* L12 FePt₃, uniaxially strained by +1.5% along [110]: mBEEF (remark: not the ground state) density of states within about 0.2 eV of the Fermi level 0.838 states/eV per atom, mean Fermi velocity 4.082 10⁵ m/s, spin polarisation near the Fermi level -21.42 %, largest spin moment on one atom 3.497 μB, energy relative to the unstrained cell 2.346 meV/atom, uniaxial stress, positive in tension 3.396 GPa [measured: unstrained FePt3 (Cu3Au type, Pm-3m): ordered moment = 3.3 μB (for Fe, atomically ordered, neutron diffraction)]
* AgPtSbZn (F4̄3m): vdW-DF3-opt2 density of states within about 0.2 eV of the Fermi level 0.585 states/eV per atom, mean Fermi velocity 5.670 10⁵ m/s
* AgCaPt₄ (F4̄3m): N12-SX density of states within about 0.2 eV of the Fermi level 0.379 states/eV per atom
* Li₃Zn (Pm3̄m): rMS-RPBEl density of states within about 0.2 eV of the Fermi level 0.405 states/eV per atom, mean Fermi velocity 7.892 10⁵ m/s
* tungsten digermanide (WGe₂) (I4/mmm): vdW-DF density of states within about 0.2 eV of the Fermi level 0.347 states/eV per atom, mean Fermi velocity 4.468 10⁵ m/s
* CNbV (R3m): r²SCAN density of states within about 0.2 eV of the Fermi level 0.801 states/eV per atom, mean Fermi velocity 2.700 10⁵ m/s, Drude plasma energy (mean over directions) 3.601 eV, Drude plasma energy (in the basal plane) 3.468 eV, Drude plasma energy (along c) 3.852 eV, resistivity times mean free path, ρλ (mean over directions) 11.27 10⁻¹⁶ Ω m²
* Co₂GaY₃ (P4/mmm), under biaxial strain of -2.25% in the (001) plane, other dimensions fixed: HSE density of states within about 0.2 eV of the Fermi level 0.389 states/eV per atom, spin polarisation near the Fermi level 4.99 %, largest spin moment on one atom 1.635 μB, mean in-plane stress, positive in tension -3.737 GPa
* AgY₃Zn₂ (P3̄m1): r2SCAN+SOC density of states within about 0.2 eV of the Fermi level 0.762 states/eV per atom
* TaV2Ge6 (C222): vdW-DF3-opt1 density of states within about 0.2 eV of the Fermi level 0.514 states/eV per atom
* Ag₃Pt (Pm3̄m): LDA density of states within about 0.2 eV of the Fermi level 0.343 states/eV per atom, mean Fermi velocity 8.426 10⁵ m/s
* B₄Nb (P6₃/mmc): SCAN density of states within about 0.2 eV of the Fermi level 0.262 states/eV per atom
* AuCd (Pnma), on the lattice of AuGa: rMS-RPBEl density of states within about 0.2 eV of the Fermi level 0.281 states/eV per atom
* CInLuTi₂ (P4/mmm): LDA density of states within about 0.2 eV of the Fermi level 0.717 states/eV per atom
* NbO-type tungsten mononitride: LDA density of states within about 0.2 eV of the Fermi level 0.289 states/eV per atom
* AlCr₂Mo (Fm3̄m): HSE (remark: doubtful) density of states within about 0.2 eV of the Fermi level 0.127 states/eV per atom, spin polarisation near the Fermi level -99.87 %, largest spin moment on one atom 2.408 μB
* CdNY₃ (Pm3̄m): TM density of states within about 0.2 eV of the Fermi level 0.869 states/eV per atom